Simulation summary

Formula & Space group & Functional & Result \\
\hline
Ce$_{3}$NdPm$_{2}$N$_{6}$ & #12 & r²SCAN & shortest Ce–N bond length 2.50 Å; shortest Pm–N bond length 2.57 Å; shortest Nd–N bond length 2.59 Å \\
MgMnRu$_{2}$ & #123 & r²SCAN & shortest Mn–Ru bond length 2.55 Å; shortest Mg–Ru bond length 2.73 Å \\
Fe$_{3}$Rh$_{3}$Si$_{2}$ & #160 & r²SCAN & Fe–Fe nearest-neighbor distance 2.45 Å; shortest Fe–Rh bond length 2.49 Å; shortest Fe–Si bond length 2.49 Å; shortest Rh–Si bond length 2.50 Å \\
CaLaPt$_{8}$Ga$_{2}$ & #191 & r²SCAN & shortest Pt–Ga bond length 2.51 Å; Pt–Pt nearest-neighbor distance 2.74 Å; shortest Ca–Ga bond length 3.17 Å; shortest La–Pt bond length 3.17 Å \\
Cd$_{2}$Zn$_{2}$SF$_{6}$ & #227 & r²SCAN & shortest Zn–F bond length 2.06 Å; shortest Cd–S bond length 2.33 Å \\
ZnZr4N2S & P-6m2 & r²SCAN & shortest Zr–N bond length 2.25 Å; shortest Zr–S bond length 2.64 Å; shortest Zn–Zr bond length 2.93 Å \\
C$_{24}$H$_{32}$CdN$_{4}$O$_{14}$S$_{2}$ & #2 & r²SCAN+rVV10 & shortest H–O bond length 0.97 Å; shortest N–H bond length 1.02 Å; shortest H–C bond length 1.08 Å; shortest C–O bond length 1.24 Å; shortest N–C bond length 1.33 Å; C–C nearest-neighbor distance 1.38 Å \\
full-Heusler LiRh$_{2}$Si & - & r²SCAN & shortest Li–Rh bond length 2.49 Å; shortest Rh–Si bond length 2.49 Å \\
RbBrCl$_{6}$ & #12 & r²SCAN+rVV10 & Cl–Cl nearest-neighbor distance 2.04 Å; shortest Br–Cl bond length 2.40 Å; shortest Rb–Cl bond length 3.28 Å \\
BaErFe$_{4}$O$_{7}$ & #5 & r²SCAN+U & shortest Fe–O bond length 1.89 Å; shortest Er–O bond length 2.21 Å; shortest Ba–O bond length 2.75 Å \\
Ba$_{2}$SrPuO$_{6}$ & #14 & r²SCAN+U & shortest Pu–O bond length 2.06 Å; shortest Sr–O bond length 2.46 Å; shortest Ba–O bond length 2.66 Å \\
Y3Fe7Ni2 & R-3m & r²SCAN & shortest Fe–Ni bond length 2.47 Å; Fe–Fe nearest-neighbor distance 2.54 Å; shortest Y–Ni bond length 2.95 Å; shortest Y–Fe bond length 2.96 Å \\
C16H14N4O3S & P-1 & r²SCAN+rVV10 & shortest C–S bond length 1.74 Å \\
Ca$_{2}$Pd$_{4}$Si$_{3}$ & #64 & r²SCAN & shortest Pd–Si bond length 2.46 Å; shortest Ca–Pd bond length 2.95 Å \\
CrMnRu & Imma & r²SCAN & shortest Cr–Mn bond length 2.34 Å; shortest Mn–Ru bond length 2.71 Å \\
YbIr6Si4 & P-6m2 & r²SCAN & shortest Ir–Si bond length 2.39 Å; shortest Yb–Si bond length 3.03 Å \\
CsKWSe$_{4}$ & #11 & r²SCAN+rVV10 & shortest W–Se bond length 2.31 Å; shortest K–Se bond length 3.31 Å; shortest Cs–Se bond length 3.63 Å \\
Tb$_{5}$O$_{4}$(SeO$_{3}$)$_{2}$Cl$_{3}$ & #12 & r²SCAN & shortest Se–O bond length 1.66 Å; shortest Tb–O bond length 2.20 Å; shortest Tb–Cl bond length 2.83 Å \\
Mg$_{17}$MnAl$_{11}$ & #8 & r²SCAN & shortest Mn–Al bond length 2.62 Å; Al–Al nearest-neighbor distance 2.67 Å; shortest Mg–Al bond length 2.86 Å; shortest Mg–Mn bond length 2.86 Å; Mg–Mg nearest-neighbor distance 2.98 Å \\
WMo$_{2}$Al & #131 & r²SCAN & Mo–Mo nearest-neighbor distance 2.46 Å; W–W nearest-neighbor distance 2.50 Å; shortest Mo–Al bond length 2.76 Å \\
Tl$_{3}$CeY$_{2}$Te$_{6}$ & #12 & r²SCAN+rVV10 & shortest Y–Te bond length 3.09 Å; shortest Ce–Te bond length 3.18 Å; shortest Tl–Te bond length 3.40 Å \\
CuInTiTe$_{3}$ & #11 & r²SCAN+rVV10 & shortest Cu–Te bond length 2.58 Å; shortest Ti–Te bond length 2.69 Å; shortest In–Te bond length 3.21 Å \\
Li4RhOsO6 & C2 & r²SCAN & shortest Os–O bond length 1.98 Å; shortest Rh–O bond length 2.05 Å; shortest Li–O bond length 2.07 Å \\
BaAu$_{9}$Sb$_{2}$ & #166 & r²SCAN & shortest Au–Sb bond length 2.69 Å; Au–Au nearest-neighbor distance 2.77 Å; shortest Ba–Au bond length 3.49 Å \\